First-principles data

When Sc2Ti4O9 (space group Cc) is calculated with r2SCAN+U, the electron density-of-states effective mass is 6.9 m₀, the conduction band effective density of states Nc at 300 K is 4.6e+20 cm⁻³, the energy separation to the next conduction band of the same spin is 0.00 eV, the hole effective mass is 13 m₀, the effective hole mass for density of states calculations is 9.2 m₀ and the VB effective density of states at 300 K is 7e+20 cm⁻³.
We ran DFT-r2SCAN on Rb3CmSb2O6 (space group P-3m1, trigonal) and found that its electron density-of-states effective mass is 1.4 m₀, its conduction band effective density of states Nc at 300 K is 4e+19 cm⁻³, its energy separation to the next conduction band of the same spin is 0.12 eV, its hole effective mass is 2.6 m₀, its effective hole mass for density of states calculations is 2.6 m₀ and its VB effective density of states at 300 K is 1.1e+20 cm⁻³.
We ran DFT-r2SCAN on CaLa2SnO6 (space group R3, rhombohedral) and found that its electron density-of-states effective mass is 0.75 m₀, its conduction band effective density of states Nc at 300 K is 1.6e+19 cm⁻³, its E_CB2 − E_CB1 is 0.43 eV, its hole effective mass is 1.8 m₀, its effective hole mass for density of states calculations is 3.7 m₀ and its VB effective density of states at 300 K is 1.8e+20 cm⁻³.
We ran DFT-r2SCAN on CaGd2B10O19 (space group C2) and found that its electron density-of-states effective mass is 48 m₀, its conduction band effective density of states Nc at 300 K is 8.3e+21 cm⁻³, its energy separation to the next conduction band of the same spin is 0.00 eV, its spin splitting between the conduction band edges is 2.10 eV, its hole effective mass is 26 m₀ and its effective hole mass for density of states calculations is 11 m₀.
When Rb2SiSe3 (space group C2/m, monoclinic) is calculated with r2SCAN+rVV10, the electron density-of-states effective mass is 1.0 m₀, the conduction band effective density of states Nc at 300 K is 2.7e+19 cm⁻³, the E_CB2 − E_CB1 is 0.86 eV, the hole effective mass is 2.1 m₀, the effective hole mass for density of states calculations is 2.0 m₀ and the VB effective density of states at 300 K is 7.3e+19 cm⁻³.
When InVSbF6 (space group P3, trigonal) is calculated with r2SCAN+U+rVV10, the electron density-of-states effective mass is 0.90 m₀, the conduction band effective density of states Nc at 300 K is 2.1e+19 cm⁻³, the energy separation to the next conduction band of the same spin is 0.88 eV, the spin splitting between the conduction band edges is 0.04 eV, the hole effective mass is 17 m₀ and the effective hole mass for density of states calculations is 7.5 m₀.
When Rb3VTe2Se2 (space group Fmm2, orthorhombic) is calculated with r2SCAN+rVV10, the electron density-of-states effective mass is 1.3 m₀, the conduction band effective density of states Nc at 300 K is 3.7e+19 cm⁻³, the E_CB2 − E_CB1 is 0.10 eV, the hole effective mass is 1.0 m₀, the effective hole mass for density of states calculations is 1.1 m₀ and the VB effective density of states at 300 K is 3.1e+19 cm⁻³.
We ran r2SCAN+rVV10 on SbF5 (space group C2/c, monoclinic) and found that its electron density-of-states effective mass is 0.84 m₀, its conduction band effective density of states Nc at 300 K is 1.9e+19 cm⁻³, its E_CB2 − E_CB1 is 1.90 eV, its hole effective mass is 12 m₀, its effective hole mass for density of states calculations is 27 m₀ and its VB effective density of states at 300 K is 3.5e+21 cm⁻³.
We ran DFT-r2SCAN on SiO2 (space group Cmcm, orthorhombic) and found that its electron density-of-states effective mass is 0.64 m₀, its conduction band effective density of states Nc at 300 K is 1.3e+19 cm⁻³, its E_CB2 − E_CB1 is 1.00 eV, its hole effective mass is 2.0 m₀, its effective hole mass for density of states calculations is 3.5 m₀ and its VB effective density of states at 300 K is 1.6e+20 cm⁻³.
We ran r2SCAN+rVV10 on SrGa2Te4 (space group Cccm, orthorhombic) and found that its electron density-of-states effective mass is 0.24 m₀, its conduction band effective density of states Nc at 300 K is 2.9e+18 cm⁻³, its E_CB2 − E_CB1 is 1.39 eV, its hole effective mass is 0.59 m₀, its effective hole mass for density of states calculations is 1.3 m₀ and its VB effective density of states at 300 K is 3.7e+19 cm⁻³.
When Li5Ni4FeO10 (space group C2/m) is calculated with r2SCAN+U, the electron density-of-states effective mass is 1.6 m₀, the conduction band effective density of states Nc at 300 K is 5e+19 cm⁻³, the energy separation to the next conduction band of the same spin is 0.06 eV, the spin splitting between the conduction band edges is 0.91 eV, the hole effective mass is 1.5 m₀ and the effective hole mass for density of states calculations is 1.7 m₀.
We ran r2SCAN+rVV10 on KThSb2Se6 (space group P2_1/c, monoclinic) and found that its electron density-of-states effective mass is 1.8 m₀, its conduction band effective density of states Nc at 300 K is 6e+19 cm⁻³, its E_CB2 − E_CB1 is 0.00 eV, its hole effective mass is 0.76 m₀, its effective hole mass for density of states calculations is 1.2 m₀ and its VB effective density of states at 300 K is 3.4e+19 cm⁻³.
We ran DFT-r2SCAN on Ca3PbH2 (space group Cmcm, orthorhombic) and found that its electron density-of-states effective mass is 0.39 m₀, its conduction band effective density of states Nc at 300 K is 6.2e+18 cm⁻³, its E_CB2 − E_CB1 is 0.63 eV, its hole effective mass is 0.47 m₀, its effective hole mass for density of states calculations is 0.83 m₀ and its VB effective density of states at 300 K is 1.9e+19 cm⁻³.
When Li3PaO4 (space group I4/mmm, tetragonal) is calculated with DFT-r2SCAN, the electron density-of-states effective mass is 19 m₀, the conduction band effective density of states Nc at 300 K is 2.1e+21 cm⁻³, the E_CB2 − E_CB1 is 0.12 eV, the hole effective mass is 1.8 m₀, the effective hole mass for density of states calculations is 2.3 m₀ and the VB effective density of states at 300 K is 8.6e+19 cm⁻³.
When Rb2MnI2Cl4 (space group I4/mmm) is calculated with r2SCAN+U+rVV10, the electron density-of-states effective mass is 0.41 m₀, the conduction band effective density of states Nc at 300 K is 6.6e+18 cm⁻³, the energy separation to the next conduction band of the same spin is 0.23 eV, the spin splitting between the conduction band edges is 2.35 eV, the hole effective mass is 0.58 m₀ and the effective hole mass for density of states calculations is 1.2 m₀.
When C9H3Co2FO6 (space group C2/c) is calculated with r2SCAN+rVV10, the electron density-of-states effective mass is 24 m₀, the conduction band effective density of states Nc at 300 K is 3e+21 cm⁻³, the energy separation to the next conduction band of the same spin is 0.00 eV, the hole effective mass is 24 m₀, the effective hole mass for density of states calculations is 20 m₀ and the VB effective density of states at 300 K is 2.2e+21 cm⁻³.
When AcCdSbO (space group P4/nmm, tetragonal) is calculated with DFT-r2SCAN, the electron density-of-states effective mass is 0.32 m₀, the conduction band effective density of states Nc at 300 K is 4.5e+18 cm⁻³, the E_CB2 − E_CB1 is 0.67 eV, the hole effective mass is 0.35 m₀, the effective hole mass for density of states calculations is 1.5 m₀ and the VB effective density of states at 300 K is 4.6e+19 cm⁻³.
We ran r2SCAN+rVV10 on C6H7ClO4S (space group P2_12_12_1, orthorhombic) and found that its electron density-of-states effective mass is 8.3 m₀, its conduction band effective density of states Nc at 300 K is 6e+20 cm⁻³, its E_CB2 − E_CB1 is 0.00 eV, its hole effective mass is 7.0 m₀, its effective hole mass for density of states calculations is 7.0 m₀ and its VB effective density of states at 300 K is 4.7e+20 cm⁻³.
We ran DFT-r2SCAN on Cd2(PO4)F (space group C2/c) and found that its electron density-of-states effective mass is 0.41 m₀, its conduction band effective density of states Nc at 300 K is 6.6e+18 cm⁻³, its E_CB2 − E_CB1 is 2.05 eV, its hole effective mass is 3.4 m₀, its effective hole mass for density of states calculations is 4.6 m₀ and its VB effective density of states at 300 K is 2.5e+20 cm⁻³.
We ran DFT-r2SCAN on Ca3Al2N4 (space group P2_12_12_1, orthorhombic) and found that its electron density-of-states effective mass is 0.39 m₀, its conduction band effective density of states Nc at 300 K is 6.1e+18 cm⁻³, its E_CB2 − E_CB1 is 0.38 eV, its hole effective mass is 12 m₀, its effective hole mass for density of states calculations is 13 m₀ and its VB effective density of states at 300 K is 1.2e+21 cm⁻³.
We ran r2SCAN+rVV10 on C21H12ClN3O (space group P-1) and found that its electron density-of-states effective mass is 11 m₀, its conduction band effective density of states Nc at 300 K is 9.4e+20 cm⁻³, its E_CB2 − E_CB1 is 0.04 eV, its hole effective mass is 19 m₀, its effective hole mass for density of states calculations is 9.4 m₀ and its VB effective density of states at 300 K is 7.3e+20 cm⁻³.
When TlMnSnBr5 (space group C2/c, monoclinic) is calculated with r2SCAN+U+rVV10, the electron density-of-states effective mass is 1.8 m₀, the conduction band effective density of states Nc at 300 K is 6.2e+19 cm⁻³, the energy separation to the next conduction band of the same spin is 0.13 eV, the hole effective mass is 1.7 m₀, the effective hole mass for density of states calculations is 3.5 m₀ and the VB effective density of states at 300 K is 1.7e+20 cm⁻³.
When YbOCl (space group R-3m, rhombohedral) is calculated with r2SCAN+rVV10, the electron density-of-states effective mass is 14 m₀, the conduction band effective density of states Nc at 300 K is 1.3e+21 cm⁻³, the energy separation to the next conduction band of the same spin is 0.00 eV, the spin splitting between the conduction band edges is 4.02 eV, the hole effective mass is 3.8 m₀ and the effective hole mass for density of states calculations is 2.4 m₀.
We ran r2SCAN+U+rVV10 on VF3·2H2O (space group P21/c) and found that its electron density-of-states effective mass is 22 m₀, its conduction band effective density of states Nc at 300 K is 2.5e+21 cm⁻³, its energy separation to the next conduction band of the same spin is 0.04 eV, its effective hole mass for density of states calculations is 21 m₀, its VB effective density of states at 300 K is 2.4e+21 cm⁻³ and its VB1–VB2 splitting in the spin channel of the VBM is 0.09 eV.